Computed values

We ran PBEsol on r²SCAN geometries on W substituted at the Hf position in non-crystalline Hf41Si11N48 (mean value over the sites sampled) (remark: not checked against measurements; a learned potential made the glass; sites were chosen for an easy hop of the host's atom) and found that its attractive interaction energy with a neighbouring Hf vacancy (negative if repulsive) is -0.25 eV.
We ran RPBE on r²SCAN geometries on Cu on Hf's site in amorphous Hf41Si11N48 (mean over sites) (remark: not checked against measurements; a learned potential made the glass; some hops differ from the host atom's; sites were chosen for an easy hop of the host's atom) and found that its attractive interaction energy with a neighbouring Hf vacancy (negative if repulsive) is -0.43 eV and its vacancy-hop activation energy relative to Hf self-diffusion (migration barrier difference minus binding energy) is -0.55 eV.